First-principles data

* Sc₂ZnSnN₄ (space group Pm): GGA-PBEsol shear modulus (Hill average) 47.48 GPa, Young's modulus (Hill average) 127.8 GPa, Poisson's ratio (Hill average) 0.345, longitudinal speed of sound in a polycrystal 6.354 km/s, transverse speed of sound in a polycrystal 3.087 km/s